| Crystal | Space group | System | Functional | Result |
|---|---|---|---|---|
| HfWO4 | P4/mmm, #123 | - | LAK | DOS within ~0.2 eV of E_F 0.747 states/eV per atom |
| AgBi | Fm-3m, #225 | - | DFT (PBEsol) | DOS within ~0.2 eV of E_F 0.484 states/eV per atom; avg. Fermi velocity v_F 11.65 10⁵ m/s |
| NiAgPt2 | P4/mmm, #123 | keeping the NiAgCu2 lattice | DFT-LDA | DOS within ~0.2 eV of E_F 1.162 states/eV per atom; maximum local spin moment 0.000 μB |
| Sr2TiRuO6 | I4/m, #87 | -1.5% uniaxial deformation along [001] | DFT (PBE) | DOS within ~0.2 eV of E_F 0.261 states/eV per atom; spin polarization near E_F -58.61 %; maximum local spin moment 1.273 μB |
| CoNiSi2 | Pmn2_1, #31 | (100) in-plane biaxial strain of +1.5% | r2SCAN meta-GGA | DOS within ~0.2 eV of E_F 0.328 states/eV per atom |
| TiTaRuAl | P4mm | on the lattice of TiTaRuCo | DFT (PBEsol) | DOS within ~0.2 eV of E_F 1.067 states/eV per atom; avg. Fermi velocity v_F 1.877 10⁵ m/s |
| LiAg2Ge | Fm-3m, #225 | keeping the LiPd2Ge lattice | LDA (VWN) | DOS within ~0.2 eV of E_F 0.216 states/eV per atom; avg. Fermi velocity v_F 11.68 10⁵ m/s |
| Ni2Zn2BiAs | P4mm, #99 | - | r2SCAN meta-GGA | DOS within ~0.2 eV of E_F 0.415 states/eV per atom |